First-principles data

Compound & Symmetry & System & Method & Result \\
\hline
N2 Nb1 Ti1(10$\bar{1}$0) & P$\bar{3}$m1, #164 & 10.1-Å-thick slab & AM05 & calculated energy band gap 0.00 eV \\
SiSn & P1 & Al substituting for Si (site 4 of 4), 1 in 16 & DFT (r2SCAN) & energy of substitution -0.11 eV \\